crystal, symmetry, case, method, remark, result, measured
(211) Cu3Ge surface, Pm-3m, -, r²SCAN, -, work function Φ 4.65 eV, "Cu3Ge (ε1, orthorhombic, Pmmn): work function 4.47 eV (film, epitaxial on c-plane sapphire, average, calibrated against HOPG, KPFM)"
(211) PmAg2Cd surface, Fm-3m, -, r²SCAN, -, work function Φ 3.41 eV, -
CrNiRh2, P4/mmm, without spin polarization, r²SCAN, -, enthalpy of formation 0.08 eV per atom, -
RbDyHgTe3, Cmcm, -, r²SCAN, no self-trapped carrier was found, self-trapping energy EST of a hole 0.00 eV, -
Zr3GeSi, Cmmm, -, r²SCAN, -, enthalpy of formation -0.91 eV per atom, -
Th5Tc3, P6_3/mcm, -, GGA-PBEsol, -, D_calc 12.46 g/cc; energy relative to competing phases 13 meV atom⁻¹; electronic DOS g(EF) 0.91 per eV per atom, -
CsP5, Pmc21, -, r2SCAN+rVV10, -, rigidity modulus 17 GPa; elastic modulus 41 GPa, -
Bi3ScO6, R-3, -, r²SCAN, -, volume per atom 15.3 Å³ per atom, -
cubic quadruple perovskite LaMn7O12, -, -, r²SCAN, -, D_calc 5.73 g/cc; energy relative to competing phases 5 meV atom⁻¹; cohesive energy 5.35 eV per atom; electronic DOS g(EF) 0.15 per eV per atom, -
Ag3SbTe3, R-3, -, r2SCAN+rVV10, -, volume per atom 27.1 Å³ per atom, -
Hf27Zr26MoN54, P-1, -, GGA-PBEsol, -, D_calc 10.69 g/cc; energy relative to competing phases 31 meV atom⁻¹; electronic DOS g(EF) 0.31 per eV per atom, -
hexagonal perovskite Ba3CaRu2O9, -, neutral Va(O), r²SCAN, -, E_vac (most electronegative element) 3.54 eV; vacancy-induced change in total magnetic moment 0.00 μB, -
NiAs-type MgTe, -, In(Mg), "r2SCAN+rVV10, against HSE06's band edges", -, "donor energy level below the bottom of the conduction band 0.74 eV; trap depth of the deepest defect level, relative to the nearest band edge 0.74 eV; peak emission energy Eem of the defect 0.51 eV; classical capture barrier height in the configuration coordinate diagram 0.26 eV", -
B8 BaO, -, -, HSE, -, magnetic moment 0.00 Bohr magnetons per atom, -
(301) KAgS surface, Pnma, -, r²SCAN, -, E_surf 0.29 J/m^2, -
Zr16CrAs15, Im-3m, -, r²SCAN, -, magnetic moment 0.00 Bohr magnetons per atom, -
Sn2AsTe4, C2/m, -, r2SCAN+rVV10, -, incompressibility 40 GPa, -
(102) Ti2ZnAl surface, P4/mmm, -, GGA-PBEsol, -, E_surf 1.94 J/m^2, -
K2PtTe2, Immm, -, r²SCAN, -, volume per atom 32.7 Å³ per atom, -
(112) Pd8CuAu2 surface, C2/m, -, r²SCAN, -, E_surf 1.41 J/m^2, -
SrTe3O8, P4_2/m, Rb(Sr), "the study of a defect (r2SCAN, against HSE06's band edges, with one trapped carrier's self-interaction removed)", -, dopant formation energy ΔEf at EF = E_VBM + Eg/2 0.29 eV, -
TiW2, P-3m1, (01-11) surface, r²SCAN, "on (01−11), O next to Ti and W, H to W", DFT-r2SCAN reaction barrier for H2O dissociation from the adsorbed molecular precursor 0.37 eV; DFT-r2SCAN transition-state energy for bond cleavage in H2O -0.475 eV, -
Hf5Ga3, P63/mcm, (10-11) surface, r²SCAN, -, E_surf 2.09 J/m^2, -
(111) YZrFe4 surface, F-43m, slab: large, RPBE, -, RPBE adsorption energy of C 1.28 eV; RPBE adsorption energy of O -2.34 eV; ΔE_C* − ΔE_O* (RPBE) 3.619 eV, -
Zr4SiC3, P63/mmc, interstitial O, r²SCAN, -, relaxation volume of one O interstitial 7.8 Å3; change in total magnetization of the cell upon insertion of one O atom 0.00 μB, -
Ta6W, R-3, -, GGA-PBEsol, -, volume per atom 17.3 Å³ per atom, -
Ba3Ru2O7, I4/mmm, -, r2SCAN+U, the magnetic order is undecided, largest site-resolved magnetic moment 1.08 μB; spontaneous magnetization 0.27 T; abs(P(EF)) 96 %; energy change from FM to the most stable non-FM ordering 1 meV per magnetic atom, -
La7HoAg8O16, P-1, -, r2SCANh, -, enthalpy of formation -2.40 eV per atom, -
(010) Mn2Fe3Ga3 surface, C2/m, -, r²SCAN, -, E_surf 1.36 J/m^2, -
(011) Ti2VPt5 surface, Ibam, -, r²SCAN, -, E_surf 2.19 J/m^2, -
Sr4Sn4O11, P1, -, G0W0@r2SCAN (with r2SCAN's spin-orbit coupling added), -, "calculated min. direct gap (G0W0, incl. SOC) 2.62 eV; calculated minimum direct gap minus fundamental gap from G0W0 with spin-orbit coupling 0.13 eV", -
PtSO4, C2/c, -, HSE, -, calculated minimum direct energy gap 3.76 eV; calculated fundamental gap including spin–orbit effects 3.67 eV; D_calc 5.34 g/cc; energy relative to competing phases 18 meV atom⁻¹, -